Simulation summary

GGA-PBEsol predicts that ZrSi₅Ge₆ [C2, monoclinic] has a ρ of 4.103 g/cm³, a mean NN distance of 2.418 Å, a cell length a of 12.66 Å, a length of lattice vector b of 5.701 Å, a lattice constant c of 7.872 Å and a cell angle beta (conventional cell) of 108.1 degrees.

GGA-PBEsol predicts that TiTaSi₄ [Amm2, orthorhombic] (+1.5% equibiaxial strain in (001), other strain components zero) has a mean NN distance of 2.534 Å, a minimum first-shell distance around Si of 2.430 Å and a d_max from Si to its first coordination shell of 2.794 Å.

MACE-MPA-0 (machine-learned potential) gives magnesium silicon arsenide [R3̄m, rhombohedral] (+2% (0001) biaxial strain) a ΔE vs. the undeformed cell of 6.108 meV per atom and an average in-plane normal stress (+ tensile, − compressive) of 2.486 GPa.

GGA-PBEsol predicts that ordered Ga₁.₅Al₀.₅O₃ [Cm, monoclinic] ([010] axis strained uniaxially by +1%) has a cell length a of 12.09 Å, a length of lattice vector b of 3.037 Å, a lattice constant c of 5.776 Å, a ρ of 5.363 g/cm³, a mean NN distance of 1.857 Å and a minimum first-shell distance around Al of 1.867 Å.

PET-OMAD-S (machine-learned potential) predicts that Ga4P3Sb [Amm2] (+0.5% uniaxial strain along [100]) has a ΔE vs. the undeformed cell of 0.163 meV per atom and an applied uniaxial stress (σ > 0 for tension) of 0.461 GPa.

HSE predicts that a 2D slab of Sn₄SSeTe₂ (remark: doubtful) has a conduction band minimum below the vacuum level of 3.59 eV.

HSE06@PBE predicts that ordered Si₀.₅Ge₂.₅N₄ [Pm, monoclinic] (+2% (001) biaxial strain) has a calculated energy gap of 3.23 eV.

HSE06@PBE predicts that InGaSSe [P6̄m2, hexagonal] has a calculated energy gap of 1.28 eV.